DFT results

formula & symmetry & functional & result \\
\hline
C11H21O2P & P-1, triclinic & r2SCAN+rVV10 & me* 21.00 m_e \\
CoFeHf2 & P4/mmm, tetragonal & r²SCAN & mean Hf Bader volume 14.0 Å³; mean Fe Bader volume 17.3 Å³; mean Co Bader volume 17.4 Å³ \\